Calculated properties

crystal	system	method	remark	result
surface step Si₂H₆* + Br* ⟶ SiH₃SiH₂* + HBr* on tetragonal WSi₂(112) terminated by Si	-	RPBE//rev-vdW-DF2	a lower path, on which other bonds change too, may exist	activation barrier from reactants adsorbed at infinite separation 1.51 eV
surface reaction NH₃(ads) + O(ads) → NH₂(ads) + OH(ads) on Mo(110) bearing 8.0 preadsorbed O per nm²	1.12 nm² cell	optB88-vdW//rev-vdW-DF2	the same calculation in rev-vdW-DF2 missed its lab check on clean surfaces' barriers	activation barrier from reactants adsorbed at infinite separation 1.11 eV; reverse activation barrier from the separately adsorbed products 0.77 eV; transition-state destabilization relative to the clean surface, both energies referenced to the gas (positive = less stable) 0.61 eV
the reaction SiCH3* + H* → CH4* + Si* on Si-terminated hexagonal MoSi2(10-11)	-	RPBE//rev-vdW-DF2	-	activation barrier from reactants adsorbed at infinite separation 2.09 eV
the reaction NH2* + O* → NH* + OH* on Cu(111)	-	optB88-vdW//rev-vdW-DF2	the same calculation in rev-vdW-DF2 missed its lab check	activation barrier from reactants adsorbed at infinite separation 0.78 eV